With HSE, we obtain for a 2D sheet of Ga1 K1 S1 Se1 a calculated electronic band gap of 0.00 eV. With DFT-LDA, we obtain for As1 Ga3 In1 N3 in P3m1, No. 156 a ΔH_f of -0.40 eV atom⁻¹. With GGA-PBE, we obtain for C1 N1 Nb1 Zr1 in R3m, No. 160 a bulk resistivity × MFP, basal plane of 8.281 10⁻¹⁶ Ω m² and a ρ × λ parallel to the c axis of 13.54 10⁻¹⁶ Ω m². With GGA-PBEsol, we obtain for CuAu-ordered In₀.₅Ga₀.₅Sb (-2% uniaxial strain along [110]) an E_strained − E_unstrained of 1.650 meV/atom and a uniaxial tensile stress (negative in compression) of -0.839 GPa. With r²SCAN, we obtain for MoC (molybdenum monocarbide) in P3m1, No. 156 a density of states N(E) averaged over approximately E_F ± 0.4 eV of 0.423 states/eV per atom. With rev-vdW-DF2, we obtain for Ge2 Sc2 Se5 in P3̄m1, No. 164 a calculated electronic band gap of 0.81 eV. With GGA-PBE, we obtain for Ir1 Ru1 in P3m1, No. 156 (remark: doubtful: it includes the strain energy of another functional's geometry) a ΔH_f of -0.01 eV atom⁻¹. With r²SCAN, we obtain for Hf2 Ir1 Si8 Ti5 in Pm, No. 6 (+3.6% biaxial strain in the (010) plane) a distance from Si to its farthest first-shell neighbor of 3.124 Å and an out-of-plane strain normal to (010) of -2.832 %. Calculations on O6 Pb1 Pt2 Sr1 in P6̄m2, No. 187 (on the lattice of BaSrPt2O6) with HSE06@PBE yield a calculated electronic band gap of 2.34 eV. With SevenNet-0+D3(BJ) (machine-learned potential), we obtain for Cd1 Mg1 O4 Zn2 in P3m1, No. 156 a lowest Γ-point phonon frequency excluding acoustic modes (imaginary reported as negative) of 46.87 cm-1. Calculations on a 2D sheet of ordered In₀.₅Ga₀.₅Se with HSEsol yield an ionization energy of 6.46 eV. Calculations on Ba2 Si5 Sn3 Sr2 in Cm, No. 8 (-1% biaxial strain in the (001) plane) with GGA-PBE yield a volume of 28.6 Å³ per atom. With DFT-LDA, we obtain for C1 Si7 in Pm, No. 6 a density of states N(E) averaged over approximately E_F ± 0.2 eV of 0.078 states/eV per atom. With r²SCAN, we obtain for ordered Hf₀.₂₅Zr₀.₇₅S₂ in Cmmm, No. 65 a calculated density of 4.849 g cm⁻³, a mean nearest-neighbour distance of 2.667 Å, a b-axis length of 12.50 Å and an average distance from the S site to its 4 nearest neighbors of 2.703 Å. With PET-OMat-S (machine-learned potential), we obtain for B1 Ge2 V1 in P3m1, No. 156 a ΔH_f of 0.37 eV atom⁻¹. With GGA-PBE, we obtain for a 2D sheet of VSe₂ (vanadium diselenide) a lowest Γ-point phonon frequency excluding acoustic modes (imaginary reported as negative) of 138.3 cm-1.